Compound & Symmetry & System & Functional & Remark & Result \\
\hline
rhombohedral Ti3Si4C7 & R3m & (10-10) plane strained biaxially by +1% & DFT (r2SCAN) & - & atomic volume 12 Å³ per atom \\
tetragonal CdZnSn2As4 & I-4 & external pressure of 6 GPa & DFT (LDA) & - & computed band gap Eg 0.0 eV \\
C54-TiSi2 & - & (010) plane strained biaxially by +1% & DFT (r2SCAN) & - & largest Ti–ligand distance in the first coordination shell 2.775 Å; out-of-plane strain normal to (010) -0.128 % \\
orthorhombic CuZn2Al & Pmm2 & - & PET-OMAD-S (machine-learned potential) & - & minimum optical phonon frequency ω_min at the Γ point (imaginary modes negative) 100.8 1/cm \\
tetragonal InGaSbAs & P4/nmm & - & PET-MAD-S 1.6 (machine-learned potential) & - & formation enthalpy 0.0 eV per atom \\
trigonal Ba3SrTaNbSe9 & P3m1 & - & HSEsol & - & computed minimum direct band gap 0.683 eV \\
CaPb2Br6 & R-3m & - & SOGGA & doubtful: it includes the strain energy of another functional's geometry & formation enthalpy -1.4 eV per atom \\
orthorhombic HfWSi & Pnma & - & hybrid DFT (HSE06) & - & formation enthalpy -0.7 eV per atom \\
orthorhombic Mg2PtO4 & Pbam & - & DFT-PBEsol & - & Voigt–Reuss–Hill shear modulus 74.68 GPa; E_Hill 194.5 GPa; Poisson's ratio (Hill) 0.302; isotropic aggregate VP 6.069 km s⁻¹; S-wave velocity of the polycrystalline material 3.231 km s⁻¹ \\
rhombohedral BaB2HfO6 & R-3 & - & DFT (r2SCAN) & - & average electron effective mass 1.19 mₑ \\
orthorhombic Sc2Y3AlN6 & Cmmm & - & PET-OMAD-S (machine-learned potential) & - & minimum optical phonon frequency ω_min at the Γ point (imaginary modes negative) -272.1 1/cm \\
trigonal BaSc3Al8 & P3m1 & - & DFT-PBEsol & - & atomic volume 19 Å³ per atom \\
hexagonal RhAl3 & P63/mmc & - & TPSS & - & density of states within about 0.2 eV of the Fermi energy 0.216 states/eV per atom \\
rhombohedral YCoH6 & R-3m & - & DFT (r2SCAN) & - & atomic volume 7 Å³ per atom \\
tetragonal AuInAg2 & P4/mmm & - & DFT-PBEsol & - & in-plane ρλ product 9.369 10⁻¹⁶ Ω m²; c-axis resistivity–mean free path product 12.49 10⁻¹⁶ Ω m²; Poisson's ratio (Hill) 0.426; isotropic aggregate VP 3.215 km s⁻¹; S-wave velocity of the polycrystalline material 1.151 km s⁻¹; θD^el 148.4 K \\
orthorhombic Ba2GeS4 & Ama2 & in the unit cell of Ba2SiS4 & DD-r2SCANH & - & computed minimum direct band gap 4.625 eV \\
rhombohedral HfZr2C2 & R-3m & - & DFT-PBEsol & - & bulk resistivity at room temperature 18 μΩ cm \\
hexagonal ZrOsSi & P-62m & - & DFT-PBEsol & - & formation enthalpy -0.9 eV per atom \\
rhombohedral InAlS3 & R3m & - & r2SCAN+D4 & - & average electron effective mass 0.52 mₑ \\
Al6PAs5 & P-4m2 & - & DFT-PBEsol & - & directionally averaged hole effective mass (harmonic mean) 0.251 mₑ; Voigt–Reuss–Hill shear modulus 40.52 GPa; E_Hill 102.9 GPa; elastic stiffness c11 136.7 GPa; elastic stiffness c12 30.99 GPa \\
rhombohedral SnGe4Se4Te & R3m & - & SevenNet-l3i5 (machine-learned potential) & - & elastic stiffness c44 16.61 GPa; Poisson's ratio (Hill) 0.310; isotropic aggregate VP 3.216 km s⁻¹; S-wave velocity of the polycrystalline material 1.686 km s⁻¹; θD^el 190.1 K \\
rhombohedral Cs2SnHgBr6 & R-3 & (0001) plane strained biaxially by +1.2% & vdW-DF & - & total energy per atom referenced to zero strain 1.180 meV/atom; average in-plane stress (tensile positive) 0.401 GPa \\
Mg3Ir2PtIn3 & P-62m & - & MS-PBEl & - & formation enthalpy -0.3 eV per atom \\
rhombohedral Sn3Ge11 & R3m & - & DFT-PBEsol & metallic, and in good metals electrons carry most of the heat; the lattice part leaves out scattering by electrons, so may be too high & minimum optical phonon frequency ω_min at the Γ point (imaginary modes negative) 29.52 1/cm; mean κ_lat (T = 300 K) 17.36 W/(m·K); lattice thermal conductivity κ⊥ (normal to c) at 300 K 19.27 W/(m·K); c-axis κ_lat at 300 K 13.53 W/(m·K); average lattice thermal conductivity of the isotopically pure crystal at 300 K 18.71 W/(m·K) \\
tetragonal Rb2Cd2H4ClF & I4/mmm & - & PET-MAD-S 1.6 (machine-learned potential) & - & elastic stiffness c44 15.77 GPa; Poisson's ratio (Hill) 0.274; isotropic aggregate VP 3.983 km s⁻¹; S-wave velocity of the polycrystalline material 2.223 km s⁻¹; θD^el 282.7 K \\
monoclinic Cs4TeSeS4 & Cm & - & DD-RSH-CAM & - & computed band gap Eg 3.1 eV \\
cubic Ba2IrZnO6 & Fm-3m & under biaxial strain of +2% in the (001) plane, other dimensions fixed & SCAN+rVV10 & not the ground state & largest single-site spin moment (m_max) 1.510 μB \\
cubic CaLaAuIn & F-43m & - & MACE-MPA-0 (machine-learned potential) & - & compression modulus 52 GPa \\
tetragonal Rh4Ni & I4/m & external pressure of 2.5 GPa & DFT-PBEsol & - & minimum optical phonon frequency ω_min at the Γ point (imaginary modes negative) 165.6 1/cm \\
rhombohedral Be2Zn3Se4Te & R3m & (11-20) plane strained biaxially by -3% & DFT (r2SCAN) & without LO-TO splitting & highest phonon wavenumber at q = 0 (without LO–TO splitting) 567 1/cm \\
tetragonal Ca2NiPtN & P4/mmm & - & optB88-vdW & - & density of states within about 0.2 eV of the Fermi energy 0.425 states/eV per atom \\
ZrNi2P2 & P-3m1 & - & WC & doubtful: the average over energy may be far from the value at the Fermi level itself, and can even change the other way & density of states within about 0.2 eV of the Fermi energy 0.730 states/eV per atom \\